DFT results

HSE06 predicts that ordered Sn0.5Ge0.5 (P3m1, no. 156) (at 1.5 GPa) has an electronic density of states near the Fermi level (within about 0.2 eV) of 0.070 states/eV per atom.
r²SCAN gives NiTe (Cmcm, no. 63) an electronic density of states near the Fermi level (within about 0.2 eV) of 0.528 states/eV per atom, an average vF of 4.644 10⁵ m/s, an orientationally averaged unscreened plasma frequency of 4.457 eV and a direction-averaged ρλ of 14.24 10⁻¹⁶ Ω m².
rVV10 predicts that In3Te4 (R-3m, no. 166) has an electronic density of states near the Fermi level (within about 0.2 eV) of 0.278 states/eV per atom.
LDA predicts that Y2ScAl6 (P6/mmm) has an electronic density of states near the Fermi level (within about 0.2 eV) of 0.385 states/eV per atom.
WC gives CuGeTe (Pmn21, no. 31) (on the lattice of PdGeTe) an electronic density of states near the Fermi level (within about 0.2 eV) of 0.493 states/eV per atom.
WC predicts that IrAlCu6 (P4/mmm) has an electronic density of states near the Fermi level (within about 0.2 eV) of 0.269 states/eV per atom.
HSE06 predicts that BaGeIn2Zn (Imm2, no. 44) has an electronic density of states near the Fermi level (within about 0.2 eV) of 0.203 states/eV per atom.
AM05 gives La2TiNbGe2 (P-4m2) an electronic density of states near the Fermi level (within about 0.2 eV) of 1.050 states/eV per atom.